Crystal, Space group, Case, Method, Remark, Result
hexagonal La2O3, P-3m1, "H_i-Si_La, charge 0, Cs symmetry, local vibrational mode: the 6th highest of 7", r2SCAN meta-GGA, "its lab check passed, but had no case like this", change in harmonic wavenumber when the defect's silicon-28 atom is replaced by silicon-30 -3.7 cm-1; harmonic isotopic shift on replacing ¹⁶O with ¹⁸O at a site 1.68 Å from the defect's Si -12.7 cm-1
Ge, -, "N_Ge-C_Ge, at the measured lattice, charge -1, C3v symmetry, local vibrational mode: the 2nd highest of 3, 2-fold degenerate", r2SCAN meta-GGA, a nearby empty level may soften the modes too much; the cell may be too small, harmonic wavenumber shift Δν for ¹⁵N-for-¹⁴N substitution at the defect's nitrogen atom -17.5 cm-1
rhombohedral LaAlO3, R-3c, "N_O, charge +3, C1 symmetry, local vibrational mode: the 2nd highest of 3 found about its light atoms", r2SCAN meta-GGA, "its lab check passed, but had no case like this", harmonic wavenumber shift Δν for ¹⁵N-for-¹⁴N substitution at the defect's nitrogen atom -5.9 cm-1; ¹⁶O → ¹⁸O isotope shift of the harmonic frequency for a nearby O atom -28.5 cm-1
molybdenite (MoS2), P6_3/mmc, "O_S-Cl_S, 2H polytype, at the measured lattice, charge +1, C3v symmetry, local vibrational mode: the 2nd highest of 3, 2-fold degenerate", r2SCAN meta-GGA, -, harmonic ¹⁶O → ¹⁸O isotope shift for the defect O atom -25.2 cm-1
GaN, -, "Si_Ga-Mn_Ga, charge +1, Cs symmetry, local vibrational mode: the 5th highest of 8, mostly of atoms other than the defect's Si, in a phonon gap", r2SCAN meta-GGA, "its lab check passed, but had no case like this", change in harmonic wavenumber when the defect's silicon-28 atom is replaced by silicon-30 -0.8 cm-1; ν_harm(¹⁵N) − ν_harm(¹⁴N) for substitution of one N at a distance of 1.75 Å from the defect Si -8.5 cm-1
InP, -, "Li_In, charge -2, Td symmetry, local vibrational mode: the highest of 3, 3-fold degenerate", r2SCAN meta-GGA, -, harmonic isotope shift for ⁷Li → ⁶Li substitution at the defect Li site 26.4 cm-1
MgO, -, "Sc_Mg-N_O, charge 0, C4v symmetry, local vibrational mode: the only one, mainly a stretch of Sc-N", r2SCAN meta-GGA, "its lab check passed, but had no case like this", harmonic wavenumber shift Δν for ¹⁵N-for-¹⁴N substitution at the defect's nitrogen atom -16.7 cm-1
alpha-Al2O3, R-3c, "La_Al-C_Al, charge 0, C1 symmetry, local vibrational mode: the 2nd highest of 3", r2SCAN meta-GGA, "its lab check passed, but had no case like this", harmonic isotopic shift Δν relative to ¹²C on ¹³C labeling of the defect's C atom -21.6 cm-1
4H-SiC, -, "B_Si-B_Si, 4H polytype, charge 0, C1 symmetry, local vibrational mode: the highest of 4, mainly a stretch of C-B", r2SCAN meta-GGA, may lie within the host's longitudinal optical band, isotopic shift of the harmonic frequency on replacing both ¹¹B atoms of the defect with ¹⁰B 21.4 cm-1
HfZrO4, Pc, "N_O-La_Hf, polar orthorhombic phase, Hf and Zr in alternate (001) planes, charge +2, at a 4-fold site of O, C1 symmetry, local vibrational mode: the highest of 2", r2SCAN meta-GGA, "its lab check passed, but had no case like this", harmonic wavenumber shift Δν for ¹⁵N-for-¹⁴N substitution at the defect's nitrogen atom -17.7 cm-1
AlN, -, "H_i-Ca_Al, charge +1, C1 symmetry, local vibrational mode: the highest of 3, mainly a stretch of N-H", r2SCAN meta-GGA, -, "H→D isotope shift of the defect's harmonic vibrational frequency -903.6 cm-1; ν(H)/ν(D) (harmonic, H → D at the defect) 1.371; ν_harm(¹⁵N) − ν_harm(¹⁴N) for substitution of one N at a distance of 1.02 Å from the defect H -6.8 cm-1"
alpha-SnO, P4/nmm, "H_i-F_O, charge +2, C1 symmetry, local vibrational mode: the 3rd highest of 3, a bend or wag of H across its bond to O", r2SCAN meta-GGA, -, "H→D isotope shift of the defect's harmonic vibrational frequency -214.8 cm-1; ν(H)/ν(D) (harmonic, H → D at the defect) 1.365; harmonic isotopic shift on replacing ¹⁶O with ¹⁸O at a site 0.98 Å from the defect's H -1.6 cm-1"
alpha-quartz GeO2, P3121, "interstitial H, charge +1, C1 symmetry, local vibrational mode: the 2nd highest of 3, a bend or wag of H across its bond to O", r2SCAN meta-GGA, -, harmonic isotopic shift on replacing ¹⁶O with ¹⁸O at a site 0.99 Å from the defect's H -5.4 cm-1
ZnO, -, "Na_Zn-Ga_Zn, charge 0, C1 symmetry, local vibrational mode: the highest of 3 found about its light atoms, mostly of atoms other than the defect's Na", r2SCAN meta-GGA, "its lab check passed, but had no case like this; the defect has a further local mode, which wasn't calculated", harmonic isotopic shift on replacing ¹⁶O with ¹⁸O at a site 2.21 Å from the defect's Na -28.6 cm-1
zinc-blende GaAs, F-43m, "S on As's site next to interstitial H, charge 0, C3v symmetry, local vibrational mode: the highest of 4, mainly a stretch of Ga-H", r2SCAN meta-GGA, -, "H→D isotope shift of the defect's harmonic vibrational frequency -499.3 cm-1; ν(H)/ν(D) (harmonic, H → D at the defect) 1.407"